Computed values

Y2PdZnO6 (R-3, No. 148)
functional: HSE06
formation energy: -2.22 eV/atom

Ba2LuPdO6 (Fm-3m, No. 225)
functional: r²SCAN+rVV10
formation energy: -2.47 eV/atom

Ti3MoSi2 (P-3m1, No. 164)
functional: PBEsol
formation energy: -0.63 eV/atom

SrScAg5 (I-4m2, No. 119)
functional: r²SCAN+D3(BJ)-ATM
formation energy: -0.15 eV/atom